DFT results

Within DFT (PBE), LaLuTa2O8 (C2) (superlattice, 1/1 stacking) is found to have an avg. distance from Lu to its 8 NNs of 2.367 Å and an avg. distance from La to its 8 NNs of 2.480 Å. Within HSE06 hybrid DFT, CdZnO2 (P3m1) is found to have a calculated bandgap energy of 1.47 eV.